Computed values

CaAu2Si2 (I4/mmm) by optPBE-vdW => calculated E_gap 0.00 eV
Cd2SSe (P-4m2) by HSE12 => calculated E_gap 2.01 eV